First-principles data

At the SG4 level, a neutral Sr interstitial in Sr2Cu4ZnSi3 (P-4m2) (30-atom cell, from the pure elements) (remark: doubtful: it includes the strain energy of another functional's geometry) shows a formation energy of 3.73 eV. At the rSCAN level, a neutral Ge-on-Si antisite (site 1 of 2) in Sn3Ge3Si (Cm) (42-atom cell, from the pure elements) (remark: doubtful: it includes the strain energy of another functional's geometry) shows a formation energy of -0.22 eV. At the PET-OMAD-S (machine-learned potential) level, the Sc_Pd⁰ defect (site 4 of 5) in Sc3Pd12Sb (#123) (32-atom cell, from the pure elements) shows a formation energy of -0.14 eV. According to HSE06, a neutral O vacancy in IrCoPbO6 (P312) (27-atom cell, from the pure elements) (remark: doubtful: it includes the strain energy of another functional's geometry) has a formation energy of 0.47 eV. At the r2SCAN level, the V_Zn⁰ defect (6-fold site) in MgCu6Zn6 (#191) (39-atom cell, from the pure elements) shows a formation energy of 1.20 eV. At the PBEsol level, a neutral C interstitial in Hf3GaN2 (P63/mmc) (48-atom cell, from the pure elements) shows a formation energy of 2.02 eV. According to vdW-DF-C09, the V_Au⁰ defect (site 1 of 3) in PtAu3 (#25) (32-atom cell, Pt-rich) (remark: doubtful: it includes the strain energy of another functional's geometry) has a formation energy of 1.14 eV. At the r2SCAN level, the V_O⁰ defect (site 1 of 2) in Mg5NiO6 (#12) (36-atom cell, from the pure elements) shows a formation energy of 6.63 eV. At the r2SCAN level, the V_Zr⁰ defect (site 1 of 2) in HfZr3N4 (#187) (32-atom cell, from the pure elements) shows a formation energy of 4.17 eV. According to r2SCAN+D3(BJ)-ATM, a neutral Cl vacancy in RbLi2YCl6 (R-3) (40-atom cell, from the pure elements) (remark: doubtful: it includes the strain energy of another functional's geometry) has a formation energy of 4.93 eV. According to r2SCAN, the C_i⁰ defect in PtNi5Al6 (#65) (36-atom cell, from the pure elements) has a formation energy of 2.80 eV. At the MACE-MPA-0 (machine-learned potential) level, the V_Cu⁰ defect (site 1 of 5) in Co2NiCu5 (#25) (32-atom cell, from the pure elements) shows a formation energy of 1.05 eV. At the r2SCAN level, the Si_i⁰ defect in Ge5Si4C (#8) (30-atom cell, from the pure elements) (remark: doubtful: a reported test of magnetic order or of stability may not show what is said of it) shows a formation energy of -1.14 eV. According to rev-vdW-DF2, the V_Zn⁰ defect (site 3 of 4) in Zn7Se6Te (#44) (28-atom cell, from the pure elements) (remark: doubtful: it includes the strain energy of another functional's geometry) has a formation energy of 2.27 eV. According to BEEF-vdW, the In_i⁰ defect in Ca2RhIn3 (#194) (36-atom cell, from the pure elements) (remark: doubtful: it includes the strain energy of another functional's geometry) has a formation energy of 2.19 eV. At the r2SCAN+SOC level, a neutral Hg vacancy (site 6 of 6) in CdHg6Te7 (Cm) (42-atom cell, from the pure elements) (remark: doubtful: it includes the strain energy of another functional's geometry) shows a formation energy of 1.47 eV. At the PBEsol level, the S_Se⁰ defect (next to 1 Pt and 2 Sn) in a sheet of SnPtS2Se2 (36-atom cell, from the pure elements) shows a formation energy of -0.21 eV. At the PBEsol level, the V_Ge⁰ defect in SnHfGe2O7 (#5) (33-atom cell, from the pure elements) (remark: doubtful: two programs disagree under PBEsol) shows a formation energy of 3.07 eV. According to MACE-MPA-0 (machine-learned potential), the Ga_Fe⁰ defect (site 1 of 2) in Fe3Co8Ga5 (#166) (48-atom cell, from the pure elements) has a formation energy of -0.06 eV. At the r2SCAN+rVV10 level, the I_Br⁰ defect in Y2O2BrI (#99) (48-atom cell, from the pure elements) shows a formation energy of 0.59 eV. According to PBEsol, the O_i⁰ defect in W4Cr5 (#139) (27-atom cell, Cr-rich) (remark: doubtful) has a formation energy of 1.21 eV. According to PET-MAD-S 1.6 (machine-learned potential), a neutral Sn interstitial in Sr5Pd2Sn (Fmmm) (32-atom cell, from the pure elements) (remark: doubtful: a label or description may not fit the structure that was computed) has a formation energy of -0.41 eV. According to r2SCAN, the V_Na⁰ defect (8-fold site) in α-sodium hexafluoroaluminate (40-atom cell, from the pure elements) has a formation energy of 7.19 eV. At the PBEsol level, the V_Ge⁰ defect in Zr2PdGe2 (#127) (30-atom cell, from the pure elements) shows a formation energy of 2.48 eV. According to r2SCAN, a neutral Mn vacancy in SrCaMnSe3 (Cmcm) (36-atom cell, from the pure elements) (remark: not the ground state) has a formation energy of 2.97 eV. According to r2SCAN+D3(BJ), a neutral Se vacancy (site 4 of 5) in PtSeTe (P3m1) (45-atom cell, from the pure elements) has a formation energy of 1.86 eV. At the r2SCAN level, the V_Cu⁰ defect in Ir4NiCuGa2 (#123) (32-atom cell, from the pure elements) (remark: doubtful) shows a formation energy of 0.93 eV. According to r2SCAN, the V_Y⁰ defect (4-fold site) in Y5Rh2Pt (#69) (32-atom cell, from the pure elements) has a formation energy of 1.46 eV. At the PBEsol level, a neutral Pd vacancy in MgLaPd2 (R-3m) (64-atom cell, from the pure elements) shows a formation energy of 1.41 eV. According to r2SCAN, the v_B⁰ defect in CaVB4 (#191) (24-atom cell, from the pure elements) has a formation energy of 2.90 eV. According to MS-B86bl, the W_Ta⁰ defect (3-fold site) in Ta2NbWC3 (#160) (28-atom cell, from the pure elements) (remark: doubtful: it includes the strain energy of another functional's geometry) has a formation energy of 0.81 eV. At the PBEsol level, the V_Ge⁰ defect in TiSiGe (#43) (36-atom cell, from the pure elements) shows a formation energy of 2.50 eV.